Computed values

Within DFT-PBEsol, Ge replacing Al in orthorhombic AlIn₅ (space group No. 69) (1 in 4) (remark: doubtful: the cells may differ in a second way, such as a distortion that only some of them made, so their differences needn't come from the stated change) is found to have a substitution energy of 0.07 eV.
Within r2SCAN+SOC, Lu substituting for Ta in TaB2 (space group P-3m1) (1 in 18) (remark: doubtful) is found to have a substitution energy of -1.27 eV.
Rh replacing Co in cubic InCoIrHf (space group No. 216) (1 in 8) was studied in DFT-HSE06, where its substitution energy equals -1.13 eV.
C replacing P in B8 aluminum phosphide (1 in 18) was studied in DFT-PBEsol, where its substitution energy equals 2.22 eV.
Na replacing Mg in rhombohedral MnSc₃Mg₂S₈ (space group No. 166) (1 in 4) was studied in DFT-PBEsol, where its substitution energy equals 1.14 eV.
Within r2SCAN+rVV10, In replacing Ir in trigonal Zn₃AuRhIrZr₃ (space group No. 143) (1 in 6) (remark: doubtful: it includes the strain energy of another functional's geometry) is found to have a substitution energy of 1.45 eV.
Within r2SCAN+rVV10, Nb substituting for Mn in MnTe2 (space group Cmcm) (1 in 8) (remark: doubtful: it includes the strain energy of another functional's geometry) is found to have a substitution energy of 0.02 eV.
Within DFT-PBEsol, Li replacing Zn in tetragonal ZnCu₂Au (space group No. 123) (1 in 8) is found to have a substitution energy of -0.31 eV.
Se substituting for S (site 2 of 3) in Cd3Zn4S3Te4 (space group R3m) (1 in 9) was studied in r2SCAN+D3(BJ)-ATM (remark: doubtful: it includes the strain energy of another functional's geometry), where its substitution energy equals 0.19 eV.
Pb replacing In in rhombohedral Al₂GaInO₆ (space group No. 160) (1 in 4) was studied in r2SCAN+rVV10, where its substitution energy equals 3.50 eV.
Si replacing Al in hexagonal AlTiLa₃S₇ (space group No. 173) (1 in 4) was studied in SevenNet-l3i5 (machine-learned potential), where its substitution energy equals 1.65 eV.
Within r2SCAN+D3(BJ)-ATM, In substituting for Zn in HfCuZn (space group P31m) (1 in 9) is found to have a substitution energy of 0.09 eV.
Within DFT-HSE06, Sn substituting for Ge in BaPdSiGe2 (space group I4mm) (1 in 10) (remark: doubtful: it includes the strain energy of another functional's geometry) is found to have a substitution energy of 0.06 eV.
Al replacing Sn (site 2 of 3) in triclinic ordered Sn₀.₅Ge₀.₅ (space group No. 2) (1 in 12) was studied in DFT-HSE06, where its substitution energy equals 0.32 eV.
Within DFT-r2SCAN, Cl replacing Cu in cubic copper(I) tetracyanoborate (space group No. 215) (1 in 4) is found to have a substitution energy of 3.34 eV.
As replacing Te in monoclinic Ge₃Se₂Te (space group No. 11) (1 in 8) was studied in AM05 (remark: doubtful: it includes the strain energy of another functional's geometry), where its substitution energy equals 0.37 eV.
Within DFT-HSE06, In substituting for Cu in CuPN2 (space group I-42d) (1 in 8) (remark: doubtful: it includes the strain energy of another functional's geometry) is found to have a substitution energy of 4.05 eV.
Ga replacing Hg (site 1 of 2) in tetragonal Hg₂GeSiAs₄ (space group No. 82) (1 in 8) was studied in DFT-r2SCAN (remark: doubtful), where its substitution energy equals -0.28 eV.
I replacing Se (site 1 of 3) in orthorhombic ordered Cd₀.₂₅Hg₀.₇₅Se (space group No. 31) (1 in 16) was studied in DFT (LDA) (remark: doubtful: it includes the strain energy of another functional's geometry), where its substitution energy equals -0.01 eV.
S substituting for C in Fe2CoGaC (space group P2/m) (1 in 6) was studied in GAM (remark: doubtful: it includes the strain energy of another functional's geometry), where its substitution energy equals 1.54 eV.
Within r2SCAN+SOC, Cd replacing Sc (next to 2 In, 2 Mg and 8 Sc) in tetragonal InSc₆Mg (space group No. 123) (1 in 24) is found to have a substitution energy of -0.37 eV.
Within DFT-r2SCAN, P replacing N (5-fold site) in monoclinic Sr₃Li₄Ge₂N₆ (space group No. 12) (1 in 18) is found to have a substitution energy of 0.44 eV.
As replacing Sb in orthorhombic AlIn₃P₂Sb₂ (space group No. 35) (1 in 8) was studied in DFT-r2SCAN, where its substitution energy equals -0.55 eV.
Within SG4, As replacing Se (next to 3 Cu and 1 Ge) in orthorhombic copper germanium selenide (1 in 15) (remark: doubtful: it includes the strain energy of another functional's geometry) is found to have a substitution energy of 0.87 eV.